| crystal | space group | case | functional | remark | result | experiment |
|---|---|---|---|---|---|---|
| Br2Fe2O5Sr3 | I4/mmm | +1.5% (001) biaxial strain | PBE+D3(BJ) | not the ground state | strain normal to the (001) plane -2.118 % | - |
| fluorite-type scandium dihydride | Fm-3m | +1% (001) biaxial strain | DFT (PBEsol) | - | density of states within about 0.2 eV of the Fermi level 0.237 states/eV per atom; mean Fermi velocity 5.606 10⁵ m/s; energy relative to the unstrained cell 0.929 meV/atom; mean in-plane stress, positive in tension 1.862 GPa | - |
| ordered Ga0.25Al0.75N | P-43m | - | revTPSS | doubtful: the result may have an error that comes from the set-up or the analysis | electron effective mass 0.34 electron masses | - |
| Ge3Ta5 | I4/mcm | +1% (001) biaxial strain | revPBE | - | calculated band gap 0.00 eV | unstrained Ge3Ta5 (α, I4/mcm): band gap 0 eV (metallic, no gap) |
| InLi2Lu | Fm-3m | - | DFT (LDA) | - | density of states within about 0.2 eV of the Fermi level 0.225 states/eV per atom; mean Fermi velocity 3.885 10⁵ m/s | - |
| ordered In0.5Al0.5N | P3m1 | at the lattice parameters of GaAlN2 | PBE0@PBE | - | calculated smallest direct gap 2.748 eV | In0.5Al0.5N (alloy, wurtzite, P63mc): optical gap 2.56 eV (film, sputtered on sapphire, degenerate n-type 10^20-10^21 cm-3, Burstein-Moss shifted) |
| Ga3Ta2 | P4/m | - | PET-OMat-S (machine-learned potential) | - | formation energy -0.14 eV per atom | - |
| Al2NAs | P-4m2 | - | DFT (PBE) | - | volume 16.0 Å³ per atom | - |